{"compound": "rutile (TiO2)", "system": "F replacing O (F(O)), charge 0, spin 1/2, about Cs symmetry, nucleus: Ti with 6 O at 1.88 to 2.01 Å, 2.84 Å from the atom with the most spin", "method": "DFT-HSE06", "remark": "not checked against measurements", "quadrupole coupling constant eQV_zz/h for titanium-47 [MHz]": 21.6, "η": 0.15}
{"compound": "4H-SiC", "system": "Ti replacing Si (Ti(Si)), 4H polytype, charge -1, spin 1/2, on the quasi-cubic site of Si, about C1 symmetry, nucleus: Ti with 4 C at 2.02 to 2.12 Å, part of the defect and with the most spin", "method": "PBEsol on HSE06 geometries", "remark": "not checked against measurements; not fully relaxed; sensitive to the k-mesh", "quadrupole coupling constant eQV_zz/h for titanium-47 [MHz]": 19.4}
{"compound": "wurtzite GaN", "system": "interstitial Ti (Ti(i)), charge +2, spin 1, about C3v symmetry, nucleus: Ti with 6 N at 2.12 to 2.34 Å and 6 Ga at 2.34 to 2.65 Å, part of the defect and with the most spin", "method": "DD-PBE0 on HSE06 geometries", "remark": "not checked against measurements", "quadrupole coupling constant eQV_zz/h for titanium-47 [MHz]": 36.7}
{"compound": "tetragonal SrTiO3", "space_group": "I4/mcm", "system": "Cu on Ti's site, charge -2, spin 1/2, about C1 symmetry, nucleus: Ti with 6 O at 1.80 to 2.06 Å, 3.86 Å from the atom with the most spin", "method": "DD-PBE0 on HSE06 geometries", "remark": "not checked against measurements; some of the distortion may be the host's own", "quadrupole coupling constant eQV_zz/h for titanium-47 [MHz]": -17.7}